formula & space group & method & result \\
\hline
Y2Cu3O6 & C2/m & r2SCAN & enthalpy of formation -2.06 eV atom⁻¹ \\
zirconium aluminum carbide (Zr5Al3C) & No. 193 & r2SCAN & mass per unit volume 5.41 g/cm³; ΔE vs. competing phases 61 meV/atom; energy of cohesion 5.77 eV atom⁻¹; DOS at the Fermi level 0.69 per eV per atom \\
Cs2RhPb4 & I4/mcm & r2SCAN & V/N 43.3 Å^3/atom \\
Zr4AsTe3 & P-6m2 & r2SCAN & V/N 23.4 Å^3/atom \\
NbTeSCl2 & No. 8 & r2SCAN & mass per unit volume 4.12 g/cm³; ΔE vs. competing phases 85 meV/atom; energy of cohesion 3.91 eV atom⁻¹ \\
ScIr2Ga & I4/mmm & PBE & V/N 15.3 Å^3/atom \\
RbBiMgPdO6 & No. 182 & HSE06 & calculated band gap 3.61 eV \\
silver cobalt fluoride (AgCoF5) & No. 12 & r2SCAN+U & net spin moment 0.00 Bohr magnetons per atom \\